Simulation summary

compound  system  method  remark  result
N on O's site with added F near the interface of amorphous Al2O3 on amorphous InGaZnO4  6.5 Å into the amorphous InGaZnO4 from interface 1  HSE06  one site in one model  max. Hirshfeld spin per atom (N, q = +1) 0.57 μB
substitutional N on the O site plus added F near the a-SiO2/a-InGaZnO4 heterointerface (interface model 2)  depth in a-InGaZnO4 = 3.5 Å, relative to interface 1  HSE06  one site in one model; its depth differs with its charge  max. Hirshfeld spin per atom (N, q = -1) 0.77 μB